H3O⁺-mediated Si–O bond hydrolysis in SiF3–OSiH3 (SiO2 cluster model) in aqueous solution, 6 additional explicit H₂O, etchant at 1 mol L⁻¹, associative reaction path by PBE0-D3(BJ)/SMD//B3LYP-D4 (remark: this method missed its lab check; no saddle was found, so a constrained structure stands in for it; probably too high, as the hydronium must stay beside the bond) -> ΔG‡ of TS4 (Si–O bond scission) measured from the separated reactants at 25 °C 40.9 kJ/mol
the aqueous cleavage of the Si-N bond of SiF2-NH in the ring SiF2NH(SiH2NH) (a cluster model of silicon nitride) by water (helped by H3PO4), 3 further explicit waters, etchant at 1 mol/L, associative path by PBE0-D3(BJ)/SMD//B3LYP-D4 (remark: this method missed its lab check; in ωB97M-V/SMD it lies below a neighboring minimum, so is no barrier from that side) -> Gibbs free energy change at 25 °C from the separated reactants to transition state 4 (H-transfer step) -33.3 kJ/mol